formula	symmetry	theory	remark	result	measured
Mg$_7$Nb	No. 225	DFT-PBE	-	Voigt–Reuss–Hill shear modulus 29.46 GPa; Hill Young's modulus E$_H$ 74.02 GPa; elastic stiffness constant C$_{11}$ 69.45 GPa; elastic stiffness constant C$_{12}$ 41.17 GPa; elastic stiffness constant C$_{44}$ 47.94 GPa; ν (Hill average) 0.256	-
NiSnTa$_2$O$_8$	No. 12	PET-OMat-S (machine-learned potential)	-	Voigt–Reuss–Hill shear modulus 43.31 GPa; Hill Young's modulus E$_H$ 108.4 GPa; ν (Hill average) 0.251; polycrystalline P-wave velocity 4.476 km s⁻¹; polycrystalline transverse sound velocity 2.579 km s⁻¹; Debye temperature from elastic wave velocities 352.2 K	-
hexagonal WSi2	P6222	DFT-PBE	-	Voigt–Reuss–Hill shear modulus 147.5 GPa; Hill Young's modulus E$_H$ 361.9 GPa; elastic stiffness constant C$_{11}$ 423.4 GPa; elastic stiffness constant C$_{12}$ 79.06 GPa; elastic stiffness constant C$_{13}$ 143.1 GPa; elastic stiffness constant C$_{33}$ 411.9 GPa	WSi2 (I4/mmm): shear modulus = 204 GPa, Young's modulus = 468 GPa
LiInTe$_2$	No. 115	PET-OMat-S (machine-learned potential)	-	Voigt–Reuss–Hill shear modulus 9.16 GPa; Hill Young's modulus E$_H$ 24.57 GPa; elastic stiffness constant C$_{11}$ 48.86 GPa; elastic stiffness constant C$_{12}$ 14.40 GPa; elastic stiffness constant C$_{13}$ 19.50 GPa; elastic stiffness constant C$_{33}$ 30.68 GPa	-
B2 NiGa	-	MACE-MPA-0 (machine-learned potential)	-	Voigt–Reuss–Hill shear modulus 35.33 GPa; Hill Young's modulus E$_H$ 98.47 GPa; elastic stiffness constant C$_{11}$ 168.4 GPa; elastic stiffness constant C$_{12}$ 147.4 GPa; elastic stiffness constant C$_{44}$ 74.63 GPa; ν (Hill average) 0.394	-
CaF$_2$	No. 225	MACE-MPA-0 (machine-learned potential)	-	Voigt–Reuss–Hill shear modulus 32.64 GPa; Hill Young's modulus E$_H$ 84.91 GPa; elastic stiffness constant C$_{11}$ 139.3 GPa; elastic stiffness constant C$_{12}$ 36.83 GPa; elastic stiffness constant C$_{44}$ 23.95 GPa	shear modulus = 42.4 GPa (fluorite, 298 K, isotropic average), Young's modulus = 108 GPa (cubic, polycrystal, 293 K), C11 = 164.4 GPa (cubic, single crystal, 298 K), C12 = 43.98 GPa (single crystal, 298 K), C44 = 34.7 GPa (fluorite, single crystal, 293 K, ultrasonic)
trigonal HfO6SnZr	#156	SevenNet-0 (machine-learned potential)	-	Voigt–Reuss–Hill shear modulus 85.46 GPa; Hill Young's modulus E$_H$ 225.8 GPa; elastic stiffness constant C$_{11}$ 338.1 GPa; elastic stiffness constant C$_{12}$ 136.2 GPa; elastic stiffness constant C$_{13}$ 181.3 GPa; elastic stiffness constant C$_{33}$ 236.2 GPa	-
Ti$_2$NbVO$_8$	No. 47	PET-OMat-S (machine-learned potential)	-	Voigt–Reuss–Hill shear modulus 83.03 GPa; Hill Young's modulus E$_H$ 219.8 GPa; ν (Hill average) 0.324; polycrystalline P-wave velocity 8.353 km s⁻¹; polycrystalline transverse sound velocity 4.265 km s⁻¹; Debye temperature from elastic wave velocities 637.0 K	-
ordered Ta$_{0.5}$Nb$_{0.5}$C	No. 51	SevenNet-l3i5 (machine-learned potential)	-	Voigt–Reuss–Hill shear modulus 148.0 GPa; Hill Young's modulus E$_H$ 382.9 GPa; ν (Hill average) 0.294; polycrystalline P-wave velocity 6.819 km s⁻¹; polycrystalline transverse sound velocity 3.685 km s⁻¹; Debye temperature from elastic wave velocities 544.9 K	-
CdAl2SnO6	P-3m1	rev-vdW-DF2	-	Voigt–Reuss–Hill shear modulus 46.34 GPa; Hill Young's modulus E$_H$ 119.0 GPa; elastic stiffness constant C$_{11}$ 257.6 GPa; elastic stiffness constant C$_{12}$ 111.8 GPa; elastic stiffness constant C$_{13}$ 84.10 GPa; elastic stiffness constant C$_{33}$ 63.02 GPa	-
MoCoNiSi$_6$	No. 44	PET-OMat-S (machine-learned potential)	-	Voigt–Reuss–Hill shear modulus 54.26 GPa; Hill Young's modulus E$_H$ 145.2 GPa	-
WSeO$_6$	No. 123	PET-OMat-S (machine-learned potential)	-	Voigt–Reuss–Hill shear modulus 111.6 GPa; Hill Young's modulus E$_H$ 266.9 GPa; elastic stiffness constant C$_{11}$ 452.1 GPa; elastic stiffness constant C$_{12}$ 10.77 GPa; elastic stiffness constant C$_{13}$ -10.36 GPa; elastic stiffness constant C$_{33}$ 432.8 GPa	-
HfSiSe	No. 129	DFT-PBEsol	doubtful	Voigt–Reuss–Hill shear modulus 87.24 GPa; Hill Young's modulus E$_H$ 213.8 GPa; elastic stiffness constant C$_{11}$ 229.5 GPa; elastic stiffness constant C$_{12}$ 88.31 GPa; ν (Hill average) 0.225; polycrystalline P-wave velocity 5.224 km s⁻¹	-
Sc$_5$GaN$_6$	No. 12	PET-MAD-S 1.6+D3(BJ) (machine-learned potential)	-	Voigt–Reuss–Hill shear modulus 152.3 GPa; Hill Young's modulus E$_H$ 367.5 GPa	-
WPdSi	No. 8	PET-OMAD-S (machine-learned potential)	-	Voigt–Reuss–Hill shear modulus 68.91 GPa; Hill Young's modulus E$_H$ 187.6 GPa; ν (Hill average) 0.361; polycrystalline P-wave velocity 5.070 km s⁻¹; polycrystalline transverse sound velocity 2.364 km s⁻¹; Debye temperature from elastic wave velocities 326.6 K	-
HfV$_3$O$_8$	No. 71	MACE-MPA-0 (machine-learned potential)	-	Voigt–Reuss–Hill shear modulus 90.29 GPa; Hill Young's modulus E$_H$ 237.9 GPa	-